Q: What does r2SCAN+rVV10 give for GaB₂As₂Sb (Imm2) (biaxial ε∥ = +1%, (100) plane)?
A: The electronic DOS in a window of about ±0.2 eV centered on the Fermi energy is 0.114 states/eV per atom, the E_strain is 2.200 meV per atom and the direction-averaged in-plane stress σip (positive for tension) is 2.048 GPa.

Task: estimate the vdW-DF-cx result for intermetallic V₈CrMo (C2/m).
Answer: electronic DOS in a window of about ±0.2 eV centered on the Fermi energy 1.395 states/eV per atom